At the r2SCANh level, Zn₂Pb₂SeTe₃ [P3m1] shows a calculated smallest direct gap of 1.364 eV. At the DFT-r2SCAN level, SiSe [P6₃mc] (remark: doubtful: it includes the strain energy of another functional's geometry) shows a formation energy of 0.31 eV/atom. At the DFT-PBEsol level, V₂Ti₂CN₃ [Cmmm] shows a volume of 9.0 Å³/atom. According to EAM (force field), Cu₂NiTa [Pmmn] (remark: without LO-TO splitting) has a highest zone-center phonon frequency of 275 cm-1. According to DFT-HSE06, Zr3TiO8 [I-42m] (+1.6% biaxial strain in the (001) plane, other dimensions held) has a calculated band gap of 5.07 eV. According to DFT-r2SCAN, hcp Fe [P6₃/mmc] (+1.2% shear strain between [11-20] and [1-100]) has a density of states within about 0.2 eV of the Fermi level of 1.142 states/eV per atom, a mean Fermi velocity of 3.752 10⁵ m/s, an energy relative to the unstrained cell of 0.920 meV/atom and a shear stress of 2.461 GPa. At the EAM (force field) level, Cu₃Ni₂Co₂ [Imm2] (at 8 GPa) shows a volume of 10.8 Å³/atom. At the DFT-PBEsol level, Sb2Te3 [I41md] shows a formation energy of 0.11 eV/atom. Experiment gives Sb2Te3 (rhombohedral, R-3m) a formation enthalpy of -56.5 kJ/mol (298 K).